polar orthorhombic (Pca21) HfO2 with In on 6.25% of the cation sites and compensating vacancies on 1.56% of the O sites, biaxially strained (-2%) (111) film, one Hf30In2O63 special quasi-random supercell, monodomain state, direction 1 the long axis and direction 3 the polar axis, with P measured from fluorite by r²SCAN (remark: not checked against measurements) => e33 -1.34 C/m², e31 -1.26 C/m², e32 -1.28 C/m², e15 -0.10 C/m², e24 0.67 C/m²
amorphous InGaZnO4 with a low mass density of 4.75 g cm⁻³, O atom (neighbours Ga at 1.84 Å (which has 3 O), Zn at 1.87 Å (4 O), Zn at 1.92 Å (4 O); 2.97 Å from the defect) at an O vacancy holding one H (charge -1; as H on metal; the missing O was bonded to 1 Ga and 3 Zn; nearest metals Ga at 1.7 Å, Zn at 1.8 Å, Zn at 2.1 Å, Ga at 3.7 Å and In at 3.7 Å) by LAK on r2SCAN geometries (remark: such values missed their lab check; a learned potential made the glass; it may ionize in a larger cell; metals trap two of the electrons, and in HSE06 such forms are almost never as stable as charge +1) => ¹⁷O C_Q 4.56 MHz, ηQ 0.38
one Cd atom on free-standing monolayer h-BN with a six-atom hole (one ring) whose 6 rim atoms each carry one H, initial adsorption site, periodic layer of 72 atoms per supercell by r2SCAN+rVV10 => HOMO level, with the atom-side vacuum level as zero -5.74 eV, ε_LUMO relative to E_vac on the atom's side -1.41 eV
β-Si3N4 (P63/m), antimony-for-silicon substitution, total magnetic moment 0 μB for q = +1 and 1 μB for q = 0 by HSE (remark: one charge is never the lowest (negative U)) => ΔQ (+1/0) 2.48 amu^½ Å, largest atomic displacement between the +1 and 0 charge states 0.23 Å
SiI2CH2CHCH2 on Si-terminated CoSi2(111) by optB88-vdW//rev-vdW-DF2 (remark: the same calculation in rev-vdW-DF2 missed its lab check) => ΔE_form (ref. CH4(g), SiH4(g), HI(g), H2(g)) -0.15 eV
the gas-phase reaction CH3CH2OH + cyclo[OSiH2OSiH2] → CH3CH2OSiH2OSiH2OH, second reactant: a molecular model of a siloxane ring of two Si; surface modeled: silica by ωB97M-V//ωB97X-D3(BJ) (remark: not checked against measurements) => enthalpic barrier at 298 K from infinitely separated reactants along the singlet reaction path 19.7 kJ mol⁻¹
ferroelectric orthorhombic HfO2, silicon interstitial by DD-RSH-CAM (remark: a lower state may be missing; the guest may have taken a host atom's site; a further charge may be stable; this method missed its lab check) => lower end of the stable charge-state range -4 e
adsorbed WO(OH)Cl2 + adsorbed H → adsorbed WOCl2 + adsorbed H2O on Si-terminated tetragonal WSi2(112) by harmonic transition-state theory on optB88-vdW//rev-vdW-DF2 (remark: the same calculation in rev-vdW-DF2 missed its lab check on barriers; the saddle is only one stage's, and another may be higher; DFT didn't follow the whole path) => log₁₀(k_−1/s⁻¹), reverse step, per site with θ = 1 for each reacting adsorbate, T = 300 °C 4.3
O-transfer step from adsorbed CH3CO to the Pt(111) surface, CH3CO* → CH3C* + O* by rev-vdW-DF2 (remark: this method missed its lab check) => ETS − EIS, with the adsorbed reactant as initial state 2.04 eV
Cu(111) with 4.6 Cl per nm² on its terrace, etch step *CuCl + *Cl → CuCl2(g) (the Cu is an adatom, and takes Cl from the terrace), 0.88 nm² cell by r2SCAN+rVV10 => zero-point energy correction to the barrier height -0.01 eV
zinc blende SiGe, interstitial phosphorus diffusion, an ordered alloy, path: the lowest for long-range travel, charge +1 by r²SCAN (remark: not checked against measurements) => activation energy for migration 0.47 eV
shorted MIM structure with VN(001) plates and a (001)-oriented P4mm KNbO3 insulator, 17 cation planes thick, ending in NbO2, rock-salt VN strained to fit the film, abrupt single-domain model, at the interface that the polarization points away from by r2SCAN+rVV10 (remark: not checked against measurements) => areal density of contacts between niobium in the film and vanadium in the electrode 25.4 per nm², shortest Nb(film)–V(electrode) distance 3.14 Å, avg. contact length, film Nb to electrode V 3.14 Å
TiN (Fm-3m), under uniaxial tension along [221], all other stress components relaxed by r²SCAN => frequency of the softest non-translational phonon mode in a small supercell under 10% tensile strain (negative values denote imaginary modes) 1.71 THz, frequency of the softest non-translational phonon mode in a small supercell under 12.5% tensile strain (negative values denote imaginary modes) -0.95 THz
hydrogen interstitial close to the amorphous HfO2/amorphous In3GaZn2O8 interface, in a-HfO2 1.7 Å from interface 1, bound to 1 O at charge +1, to 1 In + 1 Zn at charge -1, Fermi energy at the a-In3GaZn2O8 valence-band edge, against the isolated H2 molecule by HISS (remark: one site in one model; not checked against measurements) => formation energy for a defect charge of +1 -3.75 eV
amorphous Si2N2O with 1.7 NH2, 3.4 OH and 3.4 NH per nm², MoF6 adsorbed, 1.18 nm² cell, gas at 10 Pa by transition-state theory on rev-vdW-DF2//r2SCAN+rVV10 (remark: not checked against measurements; includes a surface proton's move; one patch of a glass that a learned potential made; the slab has a lower form) => log10(θ) at adsorption-desorption equilibrium for the intact molecule, 250 °C, reactions ignored -5.7
H-transfer step from adsorbed CHNH2 to the Ru(10-15) surface, CHNH2* → CHNH* + H* by r2SCAN+rVV10//rev-vdW-DF2 (remark: not checked against measurements) => reaction energy for separately adsorbed reactants and products -0.80 eV